Calculated properties

formula	symmetry	system	theory	remark	result
quartz (SiO2)	#154	Si self-interstitial, charge +3, spin 1/2, about C1 symmetry, nucleus: O with 2 Si at 1.58 to 1.67 Å, 1.58 Å from the atom with the most spin	r²SCAN on HSE06 geometries	this charge is never the stable one	quadrupole coupling eQVzz/h of ¹⁷O -4.95 MHz; net spin on the atom (in its Voronoi cell) 0.045 electrons
sinoite (Si2N2O)	-	Cu replacing Si, charge +1, spin 2, about C1 symmetry, nucleus: O with 1 Si at 1.61 Å and 1 Cu at 1.78 Å, 1.78 Å from the atom with the most spin	DD-PBE0 on HSE06 geometries	the sign means little, as η is near 1	quadrupole coupling eQVzz/h of ¹⁷O -3.10 MHz
InGaZnO4	#10	Pt replacing Ga, Ga and Zn ordered in rows, charge 0, spin 1/2, about Cs symmetry, nucleus: O with 2 Ga at 1.88 to 2.15 Å and 2 Zn at 1.99 Å, 3.61 Å from the atom with the most spin	hybrid DFT (HSE06)	the sign means little, as η is near 1	quadrupole coupling eQVzz/h of ¹⁷O -2.54 MHz; field-gradient asymmetry η 0.90
HfSiO4	#141	F replacing O, charge 0, spin 1/2, about Cs symmetry, nucleus: O with 1 Si at 1.62 Å and 2 Hf at 2.10 to 2.30 Å, 1.62 Å from the atom with the most spin, mean of 2 alike	DD-PBE0 on HSE06 geometries	this charge is never the stable one; the sign means little, as η is near 1	quadrupole coupling eQVzz/h of ¹⁷O 2.94 MHz
monoclinic HfO2	#14	vacancy–vacancy defect pair (v_O–v_Hf), charge -3, spin 1/2, on the O site with 3 Hf at a mean 2.08 Å, about C1 symmetry, nucleus: O with 4 Hf at 2.12 to 2.26 Å, 4.88 Å from the atom with the most spin	r²SCAN on HSE06 geometries	the sign means little, as η is near 1	quadrupole coupling eQVzz/h of ¹⁷O -0.78 MHz
bixbyite In2O3	-	Na replacing In, charge -1, spin 1/2, on the In site with 6 O at a mean 2.18 Å, about C1 symmetry, nucleus: O with 4 In at 2.17 to 2.24 Å, 2.68 Å from the atom with the most spin	r²SCAN on HSE06 geometries	this charge is never the stable one	quadrupole coupling eQVzz/h of ¹⁷O -1.97 MHz; net spin on the atom (in its Voronoi cell) 0.078 electrons
m-ZrO2	-	Cu replacing Zr, charge +2, spin 3/2, about C1 symmetry, nucleus: O with 3 Zr at 2.19 to 2.27 Å, 6.23 Å from the atom with the most spin	r²SCAN on HSE06 geometries	a lower, rearranged state exists; the ground state is unsure	quadrupole coupling eQVzz/h of ¹⁷O -11.7 MHz; net spin on the atom (in its Voronoi cell) 0.681 electrons
tetragonal rutile SnO2	-	Fe replacing Sn, charge 0, spin 2, about D2h symmetry, nucleus: O with 2 Sn at 2.03 to 2.04 Å and 1 Fe at 2.06 Å, 2.06 Å from the atom with the most spin, mean of 2 alike	r²SCAN on HSE06 geometries	-	quadrupole coupling eQVzz/h of ¹⁷O 5.96 MHz; net spin on the atom (in its Voronoi cell) 0.117 electrons
zincite (ZnO)	-	Au replacing Zn, charge 0, spin 1/2, about Cs symmetry, nucleus: O with 4 Zn at 1.98 Å, 3.23 Å from the atom with the most spin	r²SCAN on HSE06 geometries	-	quadrupole coupling eQVzz/h of ¹⁷O -0.49 MHz; net spin on the atom (in its Voronoi cell) 0.009 electrons
HfZrO4	#7	Fe replacing Hf, polar orthorhombic phase, Hf and Zr in alternate (001) planes, charge 0, spin 3, about C1 symmetry, nucleus: O with 1 Hf at 2.04 Å, 1 Fe at 2.07 Å and 1 Zr at 2.15 Å, 2.07 Å from the atom with the most spin	r²SCAN on HSE06 geometries	a lower, rearranged state exists	quadrupole coupling eQVzz/h of ¹⁷O -1.41 MHz; net spin on the atom (in its Voronoi cell) 0.208 electrons
beta-Ga2O3	#12	missing Ga atom, charge -1, spin 1, on the Ga site with 4 O at a mean 1.84 Å, about C2h symmetry, nucleus: O with 2 Ga at 1.97 to 1.98 Å, with the most spin, mean of 2 alike	r²SCAN on HSE06 geometries	-	quadrupole coupling eQVzz/h of ¹⁷O -13.8 MHz; net spin on the atom (in its Voronoi cell) 0.887 electrons
sapphire (Al2O3)	-	O–C defect pair (O_i–C_Al), charge +2, spin 1/2, about C1 symmetry, nucleus: O with 1 O at 1.40 Å and 1 C at 1.41 Å, part of the defect, 2.08 Å from the atom with the most spin	PBEsol on HSE06 geometries	the sign means little, as η is near 1	quadrupole coupling eQVzz/h of ¹⁷O 16.1 MHz